BaLa3 (space group P4/mmm, No. 123)
functional: HSE06
electronic density of states near the Fermi level (within about 0.2 eV): 1.398 states/eV per atom
⟨vF⟩: 3.059 10⁵ m/s

Ba2In3Sn (space group Cm, No. 8)
functional: r2SCAN+SOC
electronic density of states near the Fermi level (within about 0.2 eV): 0.385 states/eV per atom

FeNiCu2 (space group P4mm, No. 99)
functional: r2SCAN
electronic density of states near the Fermi level (within about 0.2 eV): 0.526 states/eV per atom
⟨vF⟩: 5.048 10⁵ m/s
spin polarization around the Fermi energy: -48.65 %
largest on-site spin moment: 2.977 Bohr magnetons

CoPtAl2 (space group Pmc21), on the lattice of CoCuAl2
functional: HSE06
electronic density of states near the Fermi level (within about 0.2 eV): 0.201 states/eV per atom
spin polarization around the Fermi energy: 24.54 %
largest on-site spin moment: 1.533 Bohr magnetons